| formula | symmetry | case | functional | remark | magnetization M [μ_B/atom] | experimental value |
|---|---|---|---|---|---|---|
| Ni2Co7 | Immm | -1% biaxial strain in the (100) plane | DFT (r2SCAN) | - | 1.6 | - |
| Ag₃AlCo₃ | R3m, #160 | - | DFT (r2SCAN) | - | 0.7 | - |
| Fe₈GaP₄ | I4/m, #87 | - | DFT (PBEsol) | - | 0.7 | - |
| CoNi | Pm-3m | - | DFT (PBEsol) | - | 1.1 | Co0.5Ni0.5 (alloy, fcc, Fm-3m): saturation moment per atom 1.173 μB (298 K) |
| B₂Cu₃Dy | P6/mmm, #191 | - | DFT (r2SCAN) | - | 0.9 | - |
| Fe3Al | Fm-3m | +2% biaxial strain in the (111) plane | WC | - | 1.5 | unstrained Fe3Al (Fm-3m): saturation moment per atom 1.3 μB |
| Ba₂CuO₆W | I4/mmm, #139 | +1% (001) biaxial strain | DFT (r2SCAN) | - | 0.1 | - |
| CsCl-type CoSi | Pm-3m | +0.8% uniaxial strain along [001] | DFT (PBEsol) | - | 0.2 | - |
| YFe3Ni2 | P6/mmm | - | DFT (r2SCAN) | - | 1.4 | - |
| Cr₂O₅Sr₂ | Pmmm, #47 | alternating spin-up and spin-down (001) planes | PBEsol+U+SOC | doubtful | 0.1 | - |
| Co₅Ta | Cmmm, #65 | alternating spin-up and spin-down (100) planes | GAM | - | 0.0 | - |
| Cl₂Cu | - | sheet, -2.4% in-plane uniaxial strain perpendicular to the shortest lattice vector | DFT (PBEsol) | - | 0.3 | - |
| Ru2MoAl7Co | Cm | - | AM05 | - | 0.1 | - |
| Fe₂MnSn₃ | Cmmm, #65 | - | DFT (r2SCAN) | - | 1.3 | - |
| Cl₅K₂Ni | I4mm, #107 | - | mBJ | - | 0.1 | - |
| Al₃Fe₄Mn | P4/mmm, #123 | +1% axial strain in the [001] direction | HISS | doubtful: it relaxed to a cell whose proportions differ from the given one's by over 8% | 1.9 | - |
| Co₄PtTi | F4̄3m, #216 | -0.5% (111) biaxial strain | OFR2 | doubtful | 0.9 | - |
| Mg3CoO6 | R-3 | - | DFT (r2SCAN) | - | 0.3 | - |
| CuTiO3 | Pnma | - | hybrid DFT (HSE06) | - | 0.2 | - |
| AlC₂Cr₂Ti | P6₃/mmc, #194 | - | DFT (PBEsol) | - | 0.2 | - |
| CrOBrCl3 | P1 | on the lattice of MoOBrCl3 | r2SCAN+rVV10 | - | 0.2 | - |
| Co₃FeSc₄ | P4/mmm, #123 | - | rMS-RPBEl | - | 0.1 | - |
| In₃Pd₂PtTi₃ | P6̄2m, #189 | +3.6% axial strain in the [0001] direction | HISS | - | 0.4 | - |
| Au₂Cr | I4/mmm, #139 | +2.4% axial strain in the [001] direction | DFT (PBEsol) | - | 0.0 | - |